the product complex of the gas-phase ligand exchange MoO2Br2 + Ga(CH3)3 → MoO2(CH3)Br + Ga(CH3)2Br, singlet by ωB97X-D3(BJ) -> r_Mo–Br (bond cleaved in the reaction) 2.84 angstrom, Mo–Br Mayer BO (bond cleaved in the reaction) 0.53, r_Ga–C (bond cleaved in the reaction) 4.19 angstrom, Ga–C Mayer BO (bond cleaved in the reaction) 0.00, r(Mo–C) for the bond made in the reaction 2.10 angstrom, Mayer bond order (MBO) of the Mo–C bond created during the reaction 1.11